Computed values

At the DFT-PBE level, the (11-20) VN surface (space group P63mc) (thickness t = 7.4 Å) (remark: doubtful: it includes the strain energy of another functional's geometry) shows a surface energy of 1.45 J m-2.
At the MACE-MPA-0 (machine-learned potential) level, a neutral Sb-on-As antisite defect (Sb_As) in In3Sb2As (space group P21) (24 atoms per supercell, pure elements as reference) shows an energy of formation of 0.26 eV.
According to DFT-PBE, Sr4SeS3 (space group Pm-3m) has a calculated band gap of 2.42 eV.
According to r2SCAN+D3(BJ), BiTeI (space group P3m1) has a calculated minimum vertical band gap of 1.526 eV. In the lab, BiTeI (P-3m1) shows a band gap of 0.38 eV.
According to DFT (LDA), W2Nb2ZrTa (space group Pmma) has a density of electronic states g(E) within roughly 0.4 eV on either side of the Fermi level of 0.602 states/eV per atom.
According to PW91, the (110) surface of AgCuAl2 (space group Pmmm) (10.2 Å film) has a density of electronic states g(E) within roughly 0.2 eV on either side of the Fermi level of 0.371 states/eV per atom.
According to DFT-PBE, a neutral Cu-on-Al antisite defect (Cu_Al) (next to 8 Al and 4 W) in Al5CuMoW (space group P4/mmm) (supercell of 32 atoms) (remark: doubtful) has a density of electronic states g(E) within roughly 0.4 eV on either side of the Fermi level of 0.265 states/eV per atom.
At the DFT (r2SCAN) level, a freestanding sheet of Cr2VSe2Te4 (remark: doubtful) shows a WF of 5.03 eV.
At the MACE-MPA-0+D3(BJ) (machine-learned potential) level, claudetite (As2O3) (space group P21/c) shows a formation enthalpy of -1.36 eV per atom. Experimentally, it has a formation enthalpy of -156.2 kcal/mol (claudetite, single crystal, 298 K).
At the PET-OMAD-S (machine-learned potential) level, AlRu2Ge (space group P4/mmm) shows a bulk modulus K of 210 GPa.
At the DFT-PBEsol level, Ga2ZnO4 spinel shows a static relative permittivity of 11.1. Experiment gives Ga2ZnO4 (Fd-3m) a static permittivity of 9.8 (spinel, at 9 GHz, depends on ceramic density).
According to PET-MAD-S 1.6+D3(BJ) (machine-learned potential), Sc incorporated on the Al sublattice (Sc_Al) (site 2 of 2) in Al2Ga3InN6 (space group Pm) (1-in-4 replacement) has an energy of substitution of -0.20 eV.